DFT results

Compound & Case & Theory & Remark & Result \\
\hline
heterostructure of monolayer GaS on polar monolayer CuGaP2Se6 & √3×√3 supercell stacked on 1×1 with a 30° rotation, lattice mismatch taken up by the polar layer, whose dipole points away from the GaS on its side without Cu & rev-vdW-DF2 & not checked against measurements & VBM energy with the top-side vacuum level set to zero -5.674 eV; E_CBM − E_vac (top side) -4.822 eV \\
bilayer of GaSe-type Ga2SeTe (Se-Ga-Ga-Te from the bottom) in AbbA CbbC stacking & anion positions in capital letters, lowest atomic plane first & rev-vdW-DF2 & not checked against measurements & VBM energy with the top-side vacuum level set to zero -5.022 eV; E_CBM − E_vac (top side) -4.176 eV \\
vertically stacked bilayer of HfSSe over HfSe2 (HfSSe ordered Se-Hf-S from below) in AbC AbC stacking & atomic planes listed from the bottom, A/B/C for anions, layers strained to share one in-plane unit cell & HSE06 on r2SCAN+rVV10 geometries & not checked against measurements & zone-center VBM energy with the top-side vacuum level set to zero -5.948 eV; contribution of layer 1 from the bottom to the valence band maximum 99 %; contribution of layer 2 from the bottom to the valence band maximum 1 %; vacuum-aligned CBM at M (top-side vacuum reference) -4.807 eV; layer-projected weight of the conduction band minimum (CBM) on layer 1 from the bottom 62 %; layer-projected weight of the conduction band minimum (CBM) on layer 2 from the bottom 38 % \\
vertical stack of monolayer WS2 (top) and polar monolayer α-In2Se3 (bottom) & √7×√7 on 2×2 cells, rotated by 19°, the polar layer strained to fit, the polar layer's dipole away from WS2, which lies on its sixfold side & HSE06 on r2SCAN+rVV10 geometries & not checked against measurements & valence-band maximum (VBM) referenced to the upper vacuum level, at the zone-folded K point of the supercell -6.123 eV; contribution of layer 1 from the bottom to the valence band maximum 0.00 %; contribution of layer 2 from the bottom to the valence band maximum 100 %; CBM at Γ of the folded supercell Brillouin zone, referenced to the top vacuum level -5.585 eV; layer-projected weight of the conduction band minimum (CBM) on layer 1 from the bottom 88 %; layer-projected weight of the conduction band minimum (CBM) on layer 2 from the bottom 12 % \\
bilayer of MoSiGeN4 (N-Ge-N-Mo-N-Si-N from the bottom) on WSi2N4 in AbBcBbA CbBaBbC stacking & atomic planes listed from the bottom, A/B/C for anions, layers strained to share one in-plane unit cell & DFT (LDA) & not checked against measurements & VBM energy with the top-side vacuum level set to zero -4.724 eV; E_CBM − E_vac (top side) -3.935 eV \\
antiparallel bilayer of H-WTe2 on ZrS2 in AbC BaB stacking & atomic planes listed from the bottom, A/B/C for anions, layers strained to share one in-plane unit cell & rev-vdW-DF2 with spin-orbit coupling & not checked against measurements; rough, as the gap is nearly or fully closed & VBM at K relative to the vacuum level above -4.685 eV; contribution of layer 1 from the bottom to the valence band maximum 1 %; contribution of layer 2 from the bottom to the valence band maximum 99 %; vacuum-aligned CBM at M (top-side vacuum reference) -4.946 eV; layer-projected weight of the conduction band minimum (CBM) on layer 1 from the bottom 99 %; layer-projected weight of the conduction band minimum (CBM) on layer 2 from the bottom 1 % \\
a bilayer of GaSe-type GaInTe2 (Te-Ga-In-Te from the bottom) on GaSe-type GaInTe2 (Te-In-Ga-Te from the bottom) in AbbA CbbC stacking & sites lettered from the bottom, anions in capitals & rev-vdW-DF2 with spin-orbit coupling & not checked against measurements & E_VBM − E_vac(top) at 0.14 of the way from Γ to M -5.044 eV; contribution of layer 1 from the bottom to the valence band maximum 50 %; contribution of layer 2 from the bottom to the valence band maximum 50 %; conduction band minimum at Γ relative to the top vacuum level -4.421 eV; layer-projected weight of the conduction band minimum (CBM) on layer 1 from the bottom 50 %; layer-projected weight of the conduction band minimum (CBM) on layer 2 from the bottom 50 % \\
bilayer of GaSe-type Ga2SeTe (Te-Ga-Ga-Se from the bottom) on SnSe2 in AbC BccB stacking & atomic planes listed from the bottom, A/B/C for anions, layers strained to share one in-plane unit cell & r2SCAN+rVV10 & not checked against measurements; rough, as the gap is nearly or fully closed & zone-center VBM energy with the top-side vacuum level set to zero -5.501 eV; contribution of layer 1 from the bottom to the valence band maximum 0.00 %; contribution of layer 2 from the bottom to the valence band maximum 100 %; vacuum-aligned CBM at M (top-side vacuum reference) -5.474 eV; layer-projected weight of the conduction band minimum (CBM) on layer 1 from the bottom 96 %; layer-projected weight of the conduction band minimum (CBM) on layer 2 from the bottom 4 % \\
monolayer AlS (GaSe type) on monolayer HfS2, parallel-stacked, AbC BccB & atomic planes listed from the bottom, A/B/C for anions, layers strained to share one in-plane unit cell & DFT (LDA) & not checked against measurements & VBM energy with the top-side vacuum level set to zero -6.284 eV; E_CBM − E_vac (top side) -5.437 eV \\
an α-In2Se3-type monolayer of In2SeTe2 (Se-In-Te-In-Te from the bottom) & relaxed from a polar start, fourfold metal below and sixfold above & DFT-r2SCAN & not checked against measurements; rough, as the gap is nearly or fully closed & VBM energy with the top-side vacuum level set to zero -5.612 eV; E_CBM − E_vac (top side) -5.516 eV \\
PtSSe/PtS2 heterobilayer (top/bottom) in AbC/AcB stacking, upper layer Se-Pt-S bottom to top & atomic planes listed from the bottom, A/B/C for anions, layers strained to share one in-plane unit cell & r2SCAN+rVV10 & not checked against measurements & VB maximum position w.r.t. the vacuum above the slab (at 0.23 of the Γ→K segment) -6.467 eV; contribution of layer 1 from the bottom to the valence band maximum 35 %; contribution of layer 2 from the bottom to the valence band maximum 65 %; conduction band edge at a fraction 0.50 of the Γ→M path, referenced to the vacuum level above the slab -5.224 eV; layer-projected weight of the conduction band minimum (CBM) on layer 1 from the bottom 75 %; layer-projected weight of the conduction band minimum (CBM) on layer 2 from the bottom 25 % \\
1L Al2S2Se (α-In2Se3 prototype, bottom→top S-Al-S-Al-Se) & relaxed from a polar seed structure with metal-anion tetrahedra below and octahedra above & PBEsol with spin-orbit coupling & not checked against measurements & zone-center VBM energy with the top-side vacuum level set to zero -6.065 eV; vacuum-aligned CBM at M (top-side vacuum reference) -5.174 eV \\